Simulation summary

[r²SCAN+U+rVV10] orthorhombic Rb2CoCl4 [Pnma, #62]: magnetisation μ_0M = 0.085 T
[r2SCAN meta-GGA] monoclinic La3IrGe3 [C2/m, #12]: magnetisation μ_0M = 0.061 T, DOS spin polarization at E_F = 8 %
[r²SCAN+rVV10] monoclinic Rb2LaCeS4 [P2/m, #10]: magnetisation μ_0M = 0.049 T
[r2SCAN meta-GGA] hexagonal La6ZnSn2 [P-62m, #189]: magnetisation μ_0M = 0.090 T, DOS spin polarization at E_F = 53 %